{"compound": "Pt2ZrAl", "space_group": "P6_3/mmc", "system": "(10-12) facet", "method": "r2SCAN", "electron work function [eV]": 4.16}
{"compound": "La10Te19", "space_group": "P4_2/n", "system": "(001) facet", "method": "the study of adsorption in HSE06 (starting from r2SCAN+rVV10's structures)", "oxygen adsorption energy calculated with the HSE06 hybrid functional [eV]": 0.74, "sulfur adsorption energy calculated with the HSE06 hybrid functional [eV]": -0.04, "E_ads(O) − E_ads(S) (HSE06) [eV]": 0.78}
{"compound": "NiAuIn", "space_group": "Imma", "method": "r2SCAN", "V/N [Å^3/atom]": 18.3}
{"compound": "BaGeN2", "space_group": "Pbca", "method": "r2SCAN", "ρ_calc [g/cc]": 6.26, "energy above the convex hull of competing phases [meV/atom]": 61, "cohesive energy Ec [eV atom⁻¹]": 4.50}
{"compound": "VAs", "space_group": "F-43m", "method": "r2SCAN+rVV10", "magnetic moment per atom [μ_B/atom]": 1.00}
{"compound": "Sr8Cu7ZnF32", "space_group": "Immm", "method": "r2SCAN+U", "V/N [Å^3/atom]": 14.1}
{"compound": "Pd2Ag", "space_group": "I4/mmm", "method": "r2SCAN", "V/N [Å^3/atom]": 15.6}
{"compound": "lead hexafluorozirconate", "space_group": "Cmme", "method": "G0W0 from r2SCAN (with r2SCAN's spin-orbit coupling added)", "minimum vertical band gap from one-shot GW with spin-orbit coupling [eV]": 7.73, "calculated G0W0+SOC direct–fundamental gap difference [eV]": 0.11}
{"compound": "alpha-hafnium oxide phosphate", "system": "(10-1) facet", "method": "band alignment in G0W0 (on r2SCAN's bands)", "ionisation energy of the most stable surface (G₀W₀) [eV]": 9.16, "one-shot GW electron affinity at the most stable facet [eV]": 1.08}
{"compound": "W2CuAl5", "space_group": "P-4m2", "method": "r2SCAN", "ρ_calc [g/cc]": 8.19, "energy above the convex hull of competing phases [meV/atom]": 3, "cohesive energy Ec [eV atom⁻¹]": 4.93, "density of states at the Fermi level [per eV per atom]": 0.08}
{"compound": "Sc6Zr2N", "space_group": "C2/c", "method": "r2SCAN", "magnetic moment per atom [μ_B/atom]": 0.34}
{"compound": "CsGdHgTe3", "space_group": "Cmcm", "system": "(010) facet", "method": "HSE06, as a correction to r2SCAN+rVV10", "ionisation energy calculated with HSE06 [eV]": 3.16, "electron affinity (EA) from the HSE06 hybrid functional [eV]": 1.42}
{"compound": "RuGe2", "space_group": "C2/m", "method": "r2SCAN", "compression modulus [GPa]": 158}
{"compound": "HfVIr", "space_group": "Imma", "system": "neutral vanadium monovacancy (v_V), under vanadium-rich conditions", "method": "r2SCAN", "E_form [eV]": 2.32}
{"compound": "niobium phosphide", "space_group": "I4_1md", "system": "(103) facet", "method": "the study of adsorption in HSE06+D4 (starting from r2SCAN+rVV10's structures)", "HSE06-D4 adsorption energy of CO [eV]": -3.03}
{"compound": "chalcopyrite CdGeAs2", "space_group": "I-42d", "system": "(100) surface", "method": "r2SCAN+rVV10", "surface energy σ [J m-2]": 0.80}
{"compound": "Ga2GeTe", "space_group": "I-42d", "method": "HSE06", "p-type Fermi surface complexity factor calculated with the HSE06 hybrid functional": 0.9, "HSE06 hole effective mass along the lightest direction [mₑ]": 0.29, "mh* in the heaviest direction (HSE06) [mₑ]": 0.37, "minimum vertical separation between the two highest valence bands near the VBM (HSE06) [eV]": 0.07, "assured HSE06 complexity factor for holes": 0.9, "assured hole density-of-states effective mass (HSE06) [mₑ]": 0.28}
{"compound": "TiPt2Cu", "space_group": "I4/mmm", "method": "r2SCAN+rVV10", "ρ_calc [g/cc]": 14.79, "energy above the convex hull of competing phases [meV/atom]": -82, "cohesive energy Ec [eV atom⁻¹]": 6.14, "density of states at the Fermi level [per eV per atom]": 0.42}
{"compound": "ordered W0.8Mo0.2", "space_group": "I4/m", "system": "face: (3 1 2)", "method": "r2SCAN", "area fraction of {312} facets in the Wulff shape [%]": 17}
{"compound": "L12 TiAl3", "space_group": "Pm-3m", "system": "interstitial C", "method": "r2SCAN", "binding energy for single-C insertion [eV]": -1.04, "relaxation volume of one C interstitial [Å3]": 7.3, "total magnetic moment of the cell with one extra C atom relative to the pristine cell [μ_B]": 0.00}
{"compound": "TiPt2", "space_group": "Immm", "system": "(013) facet", "method": "RPBE", "NH3 adsorption energy (RPBE) [eV]": -0.73}
{"compound": "Te2Se", "space_group": "P63mc", "method": "HSE06", "calculated band-gap energy [eV]": 0.81}
{"compound": "Cd4BeSe5", "space_group": "I-4", "method": "HISS", "calculated Eg (HISS) [eV]": 2.36, "calculated difference between the lowest direct and fundamental band gaps (E_dir − Eg) in HISS [eV]": 0.00}
{"compound": "Y3Sb2Te", "space_group": "Immm", "method": "r2SCAN+rVV10", "surface energy of the most stable facet and termination [J m-2]": 0.70, "work function Φ for the most stable facet and termination [eV]": 3.25}
{"compound": "Cu8Sn", "space_group": "I4/mmm", "method": "r2SCAN+rVV10", "ρ_calc [g/cc]": 9.32, "energy above the convex hull of competing phases [meV/atom]": 34, "cohesive energy Ec [eV atom⁻¹]": 4.03, "density of states at the Fermi level [per eV per atom]": 0.29}
{"compound": "ordered ZnTe0.25Se0.75", "space_group": "R3m", "method": "G0W0 from r2SCAN (with r2SCAN's spin-orbit coupling added)", "minimum vertical band gap from one-shot GW with spin-orbit coupling [eV]": 1.55, "calculated G0W0+SOC direct–fundamental gap difference [eV]": 0.00}
{"compound": "ZnInGeAs3", "space_group": "Cm", "method": "HSE06 with spin-orbit coupling", "Eg^dir − Eg (HSE06+SOC) [eV]": 0.00}
{"compound": "Ti7RuAl24", "space_group": "P4/mmm", "system": "(111) facet", "method": "r2SCAN", "surface energy σ [J m-2]": 1.53}
{"compound": "Rb5As2Br2", "space_group": "C2/m", "method": "r2SCAN+rVV10", "shear modulus G [GPa]": 7, "E-modulus [GPa]": 17}
{"compound": "TiIr2", "space_group": "I4_1/amd", "method": "r2SCAN", "magnetic moment per atom [μ_B/atom]": 0.00}
{"compound": "Be2GeSiP4", "space_group": "I-4", "method": "r2SCAN+rVV10", "formation energy from the elements [eV atom⁻¹]": -0.40}
{"compound": "Hf2TaMn3", "space_group": "P6_3/mmc", "method": "r2SCAN", "mean E_vac for a set of vacancies [eV]": 2.81}